Relaxed structures from a DFT study of interstitial O near the interface of amorphous HfO2 on amorphous InGaZn4O7

They can include metastable forms and reference structures, such as a clean host or a free molecule. Learned potentials proposed many of the starting structures, and made any amorphous part.

A periodic cell (Ga22Hf80In22O315Zn88, charge -1, net moment 1 μB), relaxed in HSE06:
527
Lattice="11 11 0 -11 11 0 0 0 26.5684" pbc="T T T"
O -6.575 8.603 0.041
O 4.572 8.7 0.202
O 0.025 7.139 0.548
O 3.063 6.648 0.554
O 2.988 17.425 0.617
O -0.043 18.073 0.567
O 6.651 8.884 0.829
O -1.491 20.302 0.751
In 1.482 2.623 0.876
O -4.209 8.973 0.874
O -1.267 9.488 0.88
In 1.457 13.521 0.857
Zn 0.155 10.796 1.03
Zn -3.65 7.106 1.098
O -9.141 9.962 1.149
Zn -3.664 18.009 1.084
Zn 0.004 21.699 1.096
O -4.82 5.577 1.271
Zn -8.12 8.353 1.317
O -4.886 16.501 1.297
O 1.72 4.643 1.405
Zn 2.871 8.411 1.415
O 1.899 10.009 1.405
Zn -5.122 12.769 1.417
O -5.866 10.961 1.463
O 5.182 11.042 1.476
Zn 5.754 12.946 1.492
O 1.302 15.476 1.468
In -3.004 10.496 1.557
In 7.994 10.696 1.666
Zn 4.356 5.998 1.939
O -0.163 12.577 2.009
Zn 4.383 16.846 1.96
O -0.077 2.645 2.148
Zn -7.738 11.068 2.077
Zn 3.332 11.108 2.137
Zn -0.808 7.883 2.19
Zn -0.917 18.911 2.17
O -3.204 12.411 2.27
Zn -5.474 9.175 2.435
O 7.475 12.656 2.429
Zn 5.48 9.227 2.523
O 9.804 11.337 2.471
O -8.417 12.83 2.494
O 2.585 12.867 2.499
O 5.076 14.523 2.452
O -5.636 14.187 2.592
Zn -4.2 4.349 2.717
O -6.758 7.8 2.738
O -2.157 15.096 2.691
Zn -4.139 15.347 2.704
Ga -1.786 2.348 2.78
O -2.295 4.15 2.751
O -2.571 7.271 2.78
O 4.228 7.835 2.831
Ga -1.731 13.344 2.759
O -2.644 18.172 2.765
Zn 1.434 5.144 3.207
Zn 1.435 16.159 3.225
O 7.047 9.938 3.505
O 3.473 5.455 3.637
O -3.978 9.955 3.552
Zn 0.839 2.015 3.737
O 0.097 6.497 3.66
Zn 0.943 12.824 3.718
In -7.309 14.193 3.722
O 3.365 16.5 3.682
In 3.637 14.253 3.815
O 0.064 17.381 3.751
O -0.731 9.163 3.924
O -7.057 10.501 3.922
O -0.761 19.979 3.929
O 4.024 10.567 3.972
In -2.04 5.687 4.127
In -2.012 16.666 4.14
Zn 5.833 11.309 4.322
Zn -2.822 8.645 4.38
Zn 8.215 8.635 4.392
Zn 10.009 10.939 4.412
Zn -5.287 11.201 4.376
Ga 3.69 18.195 4.435
O 1.755 3.594 4.494
Ga 3.666 7.107 4.522
O -1.073 12.855 4.494
O 1.654 14.511 4.473
O -1.114 1.963 4.579
O -4.049 4.944 4.64
O 2.194 8.351 4.611
O -3.976 15.854 4.622
O 2.172 19.336 4.608
Zn -0.891 10.922 4.713
Ga 0.4 7.931 4.786
Ga 0.398 18.849 4.812
O -9.745 11.34 5.048
O -6.045 13.047 5.04
O 5.002 13.118 4.997
Ga -8.321 10.071 5.135
O 1.288 11.305 5.09
Ga 2.76 10.046 5.151
Zn -4.712 14.35 5.5
Zn 6.334 14.41 5.533
O -2.779 7.208 5.674
O -6 7.445 5.674
O 5.033 7.426 5.689
O -2.789 18.172 5.672
O -1.015 4.995 5.878
Zn 0.913 15.645 5.946
O -1.076 15.91 5.903
Zn 0.984 4.683 5.955
O 8.896 10.462 6.005
Zn -1.482 3.092 6.106
Zn -4.548 6.188 6.102
O -2.114 10.456 6.129
Zn -1.499 14.011 6.111
Zn -4.532 17.141 6.067
O 6.027 10.893 6.313
O 2.27 6.059 6.407
O -5.014 10.861 6.366
O 2.154 16.973 6.522
Ga 1.117 1.341 6.609
O 0.032 7.936 6.578
O 0.01 18.901 6.6
Zn 5.366 9.026 6.739
Ga 1.177 12.335 6.65
Zn 4.666 12.306 6.741
O -3.292 13.419 6.75
Zn -5.7 9.017 6.768
O -7.67 9.663 6.84
Zn -6.402 12.274 6.772
O 7.711 13.461 6.773
O 3.354 9.605 6.864
Ga -3.361 11.514 6.946
Ga 7.702 11.535 6.894
O -5.672 15.529 6.907
O 5.307 15.534 6.94
O 0.406 2.985 6.956
O 0.38 13.936 6.957
In -1.583 6.569 7.318
Zn -0.859 9.565 7.349
In -1.598 17.552 7.328
Zn -0.881 20.579 7.261
O -8.22 12.204 7.431
O 2.847 12.182 7.406
Zn 3.661 5.277 7.511
Zn 3.632 16.259 7.52
Zn 1.889 7.56 7.638
O 0.133 0.238 7.719
O 0.172 11.229 7.731
Zn 1.8 18.486 7.712
O -3.399 5.537 8.012
O -3.396 16.519 8.028
O -4.698 8.347 8.364
O 6.323 8.363 8.354
Ga -8.371 10.463 8.443
In -4.451 14.657 8.429
In 6.563 14.661 8.437
Ga 2.66 10.457 8.454
O -5.784 13.018 8.494
O 5.229 13.019 8.491
Zn 0.616 3.891 8.73
O -0.34 5.592 8.741
O 7.704 11.26 8.708
Zn 0.624 14.891 8.728
O -0.335 16.591 8.745
O -1.634 19.418 8.719
O -1.632 8.396 8.75
O -3.319 11.255 8.754
O 2.58 4.143 8.95
O 3.498 6.877 8.899
O 1.502 9.044 8.858
O 3.482 17.869 8.921
O 1.49 20.04 8.859
O 2.578 15.115 8.976
Zn -7.716 13.341 9.201
Zn 3.319 13.335 9.212
Ga 0.238 0.915 9.431
Ga 0.254 11.914 9.447
Zn -6.405 8.355 9.477
Zn 4.618 8.358 9.456
In -4.291 6.457 9.63
O -6.83 10.253 9.589
O 4.195 10.256 9.592
Zn -5.282 11.534 9.608
Zn 5.755 11.527 9.576
In -4.285 17.455 9.632
O -0.333 2.576 9.82
In -3.328 9.339 9.801
In 7.694 9.348 9.776
O -8.975 11.743 9.846
O 2.051 11.751 9.831
O -0.322 13.575 9.819
O -5.655 15.885 10.058
O 5.355 15.881 10.073
In -0.096 19.938 10.243
In -0.078 8.931 10.261
O -0.868 10.86 10.39
O 10.108 10.872 10.385
Zn -2.761 12.348 10.433
Zn 8.277 12.346 10.411
O -3.646 14.115 10.407
O 7.369 14.108 10.407
In 3.305 5.496 10.479
Ga -0.745 5.926 10.473
In 3.313 16.483 10.49
Ga -0.74 16.924 10.479
O -2.59 6.115 10.894
O -4.962 7.988 10.87
O 6.046 7.988 10.858
O -2.585 17.115 10.894
O -6.946 13.084 11.039
O 0.491 7.139 11.085
O -4.118 10.984 11.089
O 6.91 10.985 11.064
O 4.072 13.079 11.054
O 0.488 18.147 11.076
Zn -5.443 14.331 11.37
Zn 5.578 14.322 11.377
O -2.094 8.867 11.482
In -7.679 10.977 11.525
In 3.347 10.979 11.527
O -2.085 19.864 11.473
Zn -2.583 4.259 11.636
Zn -2.588 15.261 11.632
O -0.583 4.554 11.713
O -0.585 15.553 11.719
Zn -0.239 2.619 11.775
Zn -0.241 13.622 11.773
O 1.617 9.816 11.947
O -9.401 9.813 11.955
O 2.294 4.603 12.104
O 3.702 6.909 12.093
O 2.29 15.599 12.109
O 3.696 17.901 12.108
Zn 2.045 7.961 12.168
Zn -1.579 10.608 12.234
Zn 9.424 10.605 12.237
Zn 2.033 18.957 12.166
O -1.926 12.59 12.29
O 9.079 12.588 12.297
Zn -8.257 13.667 12.41
Zn 2.75 13.668 12.408
Zn -2.7 18.391 12.549
Zn -2.708 7.389 12.552
Ga -5.848 7.947 12.586
Ga 5.162 7.948 12.571
O -6.299 9.736 12.592
O 4.726 9.74 12.588
Zn -4.638 10.782 12.94
Zn 6.388 10.782 12.923
O 1.016 1.841 12.986
O 1.02 12.839 12.975
Zn 0.557 5.447 13.075
Zn 0.557 16.444 13.082
O -5.858 15.009 13.177
O 5.149 15.006 13.178
O -4.466 7.03 13.432
O 6.538 7.033 13.426
O -7.274 11.945 13.457
O 3.73 11.937 13.464
O -2.817 4.096 13.565
Zn 3.482 5.11 13.637
O -2.822 15.098 13.56
Zn 3.49 16.116 13.631
Zn -9.95 10.861 13.695
Zn 1.054 10.861 13.687
O 1.391 7.124 13.782
O -4.462 12.616 13.783
O 6.548 12.611 13.78
O 1.386 18.122 13.787
O -1.454 6.664 13.887
O -0.797 9.973 13.875
Ga -2.735 13.269 13.858
Ga 8.277 13.267 13.864
O -1.456 17.665 13.891
O -0.798 20.971 13.881
Zn -4.506 5.084 13.982
Zn -4.51 16.087 13.977
Zn -0.255 8.123 14.332
O -3.835 9.596 14.286
O 7.179 9.598 14.282
Zn -0.255 19.122 14.342
O 2.952 3.199 14.418
O 2.961 14.196 14.412
O -0.067 4.273 14.645
Zn -6.93 10.266 14.607
Zn 4.08 10.264 14.609
O -0.072 15.268 14.644
O -6.485 8.209 14.736
O 4.516 8.212 14.735
Hf -6.194 13.236 14.682
Hf 4.815 13.235 14.678
O -8.814 9.725 14.905
O 2.188 9.73 14.903
Hf 1.132 2.691 14.995
Hf 1.137 13.692 14.981
O -1.702 12.529 15.182
O 9.315 12.536 15.192
Hf -1.716 5.263 15.354
Hf 2.579 7.717 15.426
Hf -2.26 10.332 15.372
Hf 8.75 10.331 15.381
Hf -1.72 16.263 15.356
O 3.112 16.759 15.445
Hf 2.577 18.715 15.429
O 3.105 5.76 15.452
Hf -4.494 7.849 15.534
Hf 6.512 7.851 15.527
O -3.728 5.897 15.617
O -10.016 11.854 15.602
O 0.972 11.861 15.594
O -3.731 16.898 15.613
O -6.23 11.694 16.023
O 4.781 11.698 16.026
O -5.895 14.771 16.043
O 5.116 14.77 16.042
O -2.528 8.351 16.11
O -2.524 19.355 16.118
O -2.792 3.769 16.248
O 0.646 7.954 16.159
O -2.803 14.768 16.242
O 0.649 18.949 16.169
O -3.465 11.465 16.547
O 7.546 11.473 16.55
O -0.753 10.002 16.616
O -0.742 21 16.625
O 1.825 3.307 16.821
O 1.831 14.312 16.804
Hf -9.685 10.279 16.873
Hf 1.306 10.279 16.86
O -5.598 6.578 17.024
O 5.398 6.578 17.017
O -5.127 9.108 17.015
O 5.879 9.111 17.005
Hf 3.387 4.616 17.124
O -1.171 6.032 17.134
Hf 3.396 15.617 17.114
O -1.174 17.037 17.133
O -8.097 8.768 17.198
O 2.901 8.764 17.198
Hf -2.269 13.068 17.224
Hf 8.743 13.072 17.237
Hf -4.39 4.724 17.381
Hf -4.402 15.716 17.38
Hf -0.907 8.043 17.458
Hf -0.898 19.046 17.472
Hf -5.153 11.071 17.671
Hf 5.861 11.077 17.667
O -0.739 3.509 18.077
O -9.05 11.697 18.089
O 1.942 11.699 18.072
O -0.745 14.511 18.051
Hf -6.524 7.928 18.196
Hf 4.483 7.932 18.184
O -0.835 1.033 18.305
O 2.989 6.213 18.31
O -0.843 12.037 18.29
O -3.757 13.856 18.33
O 7.263 13.873 18.344
O 2.986 17.217 18.294
Hf 0.914 2.295 18.54
Hf 0.913 13.306 18.507
O -6.113 15.254 18.502
O 4.898 15.264 18.495
O 0.322 9.399 18.64
O -3.309 16.804 18.743
O 0.326 20.407 18.663
O -3.302 5.813 18.757
O -2.247 8.666 18.91
O -2.241 19.676 18.922
O -6.274 9.881 18.971
O 4.744 9.885 18.963
O -3.498 11.287 19.005
O 7.517 11.299 19.009
O 2.331 3.788 19.218
Hf -1.431 5.092 19.203
O -5.925 12.48 19.212
O 5.108 12.488 19.209
O 2.338 14.793 19.198
Hf -1.438 16.092 19.185
O 0.335 6.867 19.342
O 0.324 17.871 19.335
Hf -1.628 10.601 19.566
Hf 9.378 10.609 19.59
O -5.342 7.432 19.827
O 5.666 7.433 19.814
Hf 1.876 5.676 20.075
Hf -6.812 14.209 20.093
Hf 4.204 14.229 20.085
Hf 1.872 16.683 20.055
Hf -3.316 7.676 20.29
Hf 7.685 7.686 20.292
Hf -3.784 12.978 20.313
Hf 7.227 12.987 20.322
O -2.329 3.636 20.398
Hf 1.087 8.761 20.353
O -2.339 14.629 20.369
Hf 1.076 19.762 20.379
O 0.654 1.983 20.547
O 0.642 12.997 20.511
O 2.793 7.572 20.584
O -8.6 10.297 20.613
O 2.418 10.302 20.568
Hf -6.645 10.961 20.569
Hf 4.375 10.971 20.555
O 2.793 18.578 20.57
O -0.027 4.676 20.736
O -0.037 15.666 20.715
O -2.003 12.12 20.834
O -1.976 6.406 20.926
O 9.002 12.129 20.85
O -1.987 17.402 20.915
O -0.101 10.338 21.04
O -5.095 14.405 21.096
O 5.913 14.404 21.113
O -0.11 21.336 21.081
O 3.585 4.983 21.181
O -7.653 12.646 21.236
O 3.346 12.663 21.176
O 3.589 16 21.158
O -2.61 9.511 21.282
O 8.362 9.516 21.295
O -4.827 11.51 21.412
O 6.183 11.513 21.433
Hf -0.962 2.733 21.593
Hf 4.715 7.386 21.642
Hf -0.979 13.73 21.561
Hf -6.286 7.394 21.66
Hf 1.593 11.71 21.826
O -6.262 9.442 21.899
O 4.752 9.445 21.872
Hf -9.413 11.689 21.905
O -4.258 7.989 22.144
O 0.002 7.989 22.058
O 6.729 7.972 22.148
O -0.044 18.995 22.078
O 1.446 5.959 22.312
O 1.425 16.969 22.273
Hf -0.74 16.886 22.444
Hf -0.734 5.899 22.457
O -5.223 5.889 22.597
O 5.739 5.877 22.63
O -3.137 13.527 22.644
Hf -4.364 10.042 22.699
Hf 6.634 10.028 22.7
O 7.879 13.536 22.677
Hf -1.07 9.859 22.849
O -0.138 12.164 22.934
Hf -1.081 20.859 22.888
O -0.166 1.172 22.959
O 1.781 3.264 23.007
O 1.616 9.757 23.008
O 1.762 14.287 22.975
Hf -4.441 15.063 22.951
Hf 6.575 15.086 22.965
Hf 2.997 4.692 23.137
O -9.379 9.736 23.079
Hf 2.975 15.718 23.107
O -0.658 3.959 23.206
O -0.684 14.942 23.185
O 3.598 7.343 23.321
O 3.571 18.267 23.342
O -2.685 5.498 23.42
O -2.72 16.487 23.394
Hf 1.575 7.733 23.463
O -2.677 10.883 23.547
Hf 1.536 18.725 23.488
O 8.305 10.896 23.561
O -6.352 14.479 23.624
O 4.642 14.519 23.617
O -2.104 8.262 23.778
O 2.373 12.02 23.77
O -2.198 19.295 23.81
O -8.734 11.987 23.891
Hf -3.843 7.089 24.08
Hf -3.87 18.059 24.073
O -5.241 11.587 24.202
O 5.779 11.626 24.243
O -0.037 17.692 24.448
Hf 0.579 2.459 24.529
O 0.03 6.752 24.481
O -4.868 8.902 24.469
O 5.99 8.88 24.492
Hf 0.552 13.489 24.479
Hf -3.232 12.503 24.636
Hf 7.803 12.533 24.642
O 2.571 5.749 24.836
O -0.177 9.668 24.759
Hf -6.949 12.879 24.838
Hf 4.05 12.947 24.834
O 2.461 16.666 24.831
O -0.217 20.638 24.776
Zn -1.798 4.17 24.911
O -3.803 14.578 24.942
Zn -1.852 15.147 24.883
Hf 1.855 10.475 24.995
O 7.221 14.596 24.951
O -1.428 2.148 25.123
O -1.447 13.108 25.077
O -5.363 6.116 25.192
O 5.622 6.112 25.231
Hf -9.179 10.413 25.184
O 2.277 8.49 25.257
O 2.147 19.359 25.309
Hf -7.068 7.118 25.442
Hf 4.03 7.272 25.398
O 2.43 2.899 25.615
O 2.408 13.914 25.611
Hf -1.113 8.096 25.656
O -7.294 11.023 25.723
O 3.696 11.067 25.725
O -0.006 15.101 25.737
Hf -1.181 19.062 25.668
O 0.078 4.155 25.753
O -2.769 6.995 25.9
O -2.822 17.909 25.89
Hf -5.406 10.183 26.019
Hf 5.61 10.322 26.005
O 0.82 11.911 26.042
O 0.762 0.9 26.16
Zn -5.1 15.376 26.235
Zn 5.971 15.424 26.248
O -3.684 11.377 26.288
O 7.371 11.373 26.323
O -5.865 13.571 26.342
O 5.14 13.622 26.335
Hf 1.209 5.694 26.378
Hf 1.107 16.636 26.392
